{"formula": "ScRhGa5", "sg": "P4/mmm", "case": "neutral Rh vacancy, 28-atom cell, from the pure elements", "xc": "DFT-LDA", "remark": "doubtful: it includes the strain energy of another functional's geometry", "formation energy [eV]": 2.5}
{"formula": "In4 N3 P1", "sg": "No. 156", "case": "V_In⁰ (site 2 of 4), 32-atom cell, from the pure elements", "xc": "SG4", "remark": "doubtful: it includes the strain energy of another functional's geometry", "formation energy [eV]": 4.8}
{"formula": "As1 Cu1 Na2", "sg": "No. 63", "case": "V_Cu⁰, 32-atom cell, from the pure elements", "xc": "DFT (PBEsol)", "formation energy [eV]": 0.9}
{"formula": "In2 Mg3 Zn1", "sg": "No. 123", "case": "Mg_In⁰, 24-atom cell, from the pure elements", "xc": "BLYP", "remark": "doubtful: it includes the strain energy of another functional's geometry", "formation energy [eV]": -0.2}